orthorhombic Sn2Au (space group Pnnm, #58), under biaxial strain of +1.5% in the (010) plane by PET-OMat-S (machine-learned potential) (remark: doubtful: it relaxed to a cell whose proportions differ from the given one's by over 8%) => lowest optical phonon at the zone centre (negative if imaginary) 31.58 cm⁻¹
tetragonal CdLiPTe4 (space group I-4, #82), [110] axis strained by -2.4%, remaining dimensions unchanged by DFT (PBEsol) => lowest optical phonon at the zone centre (negative if imaginary) 24.35 cm⁻¹
tetragonal SnTiO4 (space group I4_1/amd, #141) by HSE06 hybrid DFT => lowest optical phonon at the zone centre (negative if imaginary) -135.7 cm⁻¹
orthorhombic yttrium oxyorthogermanate (space group Cmc2_1, #36), under biaxial strain of +2% in the (001) plane by DFT (PBEsol) => lowest optical phonon at the zone centre (negative if imaginary) 86.33 cm⁻¹, mean electronic relative permittivity 4.054, long-wavelength refractive index (mean over directions) 2.014 [measured: unstrained Y2GeO5 (phase not stated): refractive index = 1.848]
trigonal GaTaTiC (space group P-3m1, #164), under biaxial strain of +3% in the (0001) plane by r2SCAN meta-GGA => lowest optical phonon at the zone centre (negative if imaginary) 77.49 cm⁻¹
Au2Tl2I3Br5 (space group P1), +3% biaxial strain in the (001) plane, other dimensions held by rVV10 => lowest optical phonon at the zone centre (negative if imaginary) 21.10 cm⁻¹
rhombohedral Sc2MgGeO6 (space group R3, #146) by r2SCAN meta-GGA => lowest optical phonon at the zone centre (negative if imaginary) 207.8 cm⁻¹, mean electronic relative permittivity 3.983, long-wavelength refractive index (mean over directions) 1.996, birefringence (extraordinary less ordinary index) -0.051
tetragonal InHg2AgS4 (space group I-42m, #121) by PET-MAD-S 1.6 (machine-learned potential) => lowest optical phonon at the zone centre (negative if imaginary) 18.10 cm⁻¹
Cd3HgS2Te2 (space group P3m1), +2% uniaxial strain along [0001] by r2SCAN meta-GGA => lowest optical phonon at the zone centre (negative if imaginary) 19.58 cm⁻¹
orthorhombic Ga3NP2 (space group C222, #21) by DFT (PBEsol) => lowest optical phonon at the zone centre (negative if imaginary) 97.14 cm⁻¹, mean lattice thermal conductivity at 300 K 43.33 W/(m K), mean lattice thermal conductivity at 300 K with a single isotope of each element 44.79 W/(m K)
InB5P6 (space group R3) by GFN1-xTB (tight binding) => lowest optical phonon at the zone centre (negative if imaginary) 96.44 cm⁻¹
monoclinic Sc3Y2N5 (space group C2/m, #12) by r2SCAN meta-GGA => lowest optical phonon at the zone centre (negative if imaginary) 131.4 cm⁻¹
In3GaAsPSb2 (space group Cm), -1.5% biaxial strain in the (001) plane by BEEF-vdW => lowest optical phonon at the zone centre (negative if imaginary) 33.33 cm⁻¹
tetragonal La2BaO2 (space group I4/mmm, #139), at the lattice parameters of BaY2O2 by HSE06 hybrid DFT => lowest optical phonon at the zone centre (negative if imaginary) -28.01 cm⁻¹
HgZn4Te5 (space group I-4m2) by Stillinger-Weber (force field) => lowest optical phonon at the zone centre (negative if imaginary) 35.97 cm⁻¹
tetragonal MgCs2SiTe4 (space group I-42m, #121) by r2SCAN meta-GGA => lowest optical phonon at the zone centre (negative if imaginary) 38.87 cm⁻¹, mean electronic relative permittivity 5.013, long-wavelength refractive index (mean over directions) 2.239, birefringence (extraordinary less ordinary index) 0.166